[PBE] SiO2 [P6222], +1% uniaxial strain along [0001], other dimensions held (remark: doubtful): hole effective mass (harmonic mean over directions) = 2.736 m0
[PBE+D3(BJ)] As₂PbSn [R3m, No. 160]: mean atomic volume = 34 Å³/atom
[PBEsol] AgAuGa₂O₄ [P6̄m2, No. 187]: Hill shear modulus = 52.76 GPa, Hill-averaged Young's modulus = 143.0 GPa, c11 = 248.1 GPa, c12 = 96.89 GPa, c13 = 97.99 GPa, c33 = 445.3 GPa
[r2SCAN] N₃NbTa₅ [Cm, No. 8]: shortest N–neighbor distance in the first coordination shell = 2.140 Å, longest center-to-vertex distance in the N coordination polyhedron = 2.177 Å